Compound & Space group & Case & Functional & Calculated band gap [eV] \\
\hline
Ga4SnSb2S & I-42m & - & DFT-PBEsol & 0.00 \\
Ba$_{4}$CuAu & P2/m & - & HSEsol+SOC & 0.00 \\
ordered Cs$_{1.5}$Na$_{0.5}$Mo$_{0.5}$W$_{0.5}$O$_{4}$ & P3m1 & - & LC-ωPBE & 12.07 \\
Tl2PbI4 & C2/m & - & hybrid DFT (HSE06) & 2.67 \\
Cu2CoCrO4 & C2/m & +2.4% biaxial strain in the (001) plane & hybrid DFT (HSE06) & 2.49 \\
B$_{3}$As$_{2}$Sb & I$\bar{4}$m2 & at 10 GPa & PBE0 & 2.14 \\
MgCu$_{2}$Zn$_{4}$ & I4/mmm & - & WC & 0.00 \\
NbWRuC$_{3}$ & Amm2 & - & HISS & 0.00 \\